Calculated properties

Au2SiSb in R3m | PBEsol | formation energy: 0.1 eV per atom
Pb2TiSnO6 in P4mm, #99 | mBEEF | calculated smallest direct gap: 2.451 eV
WMoIrCo in Pmmm, #47, in the unit cell of WMoIrPt | SevenNet-l3i5 (machine-learned potential) | lowest optical phonon at the zone centre (negative if imaginary): -61.92 cm⁻¹
In2AlGaS4 in Cm, #8 | PET-OMat-S (machine-learned potential) | volume: 25 Å³ per atom